Al₂GaInP₂N₂ (Pm, no. 6); PBE; mean N–neighbor distance (4 nearest neighbors): 2.079 Å; mean P–neighbor distance (4 nearest neighbors): 2.366 Å
Na2BaSi4 (Ima2), Mg substituting for Na (13-fold site), 1 in 8; SevenNet-0+D3(BJ) (machine-learned potential); energy of substitution: 0.70 eV
(100) C54 titanium digermanide surface, d_slab = 3.8 Å; WC (remark: doubtful: it includes the strain energy of another functional's geometry); specific surface energy: 1.57 J/m²
Mo (Im-3m), (001) surface, 7.9 Å film; LDA (remark: doubtful: it includes the strain energy of another functional's geometry); specific surface energy: 3.76 J/m²; vs experiment: Mo (Im-3m): mean surface energy 1.96 J/m² (solid at melting point)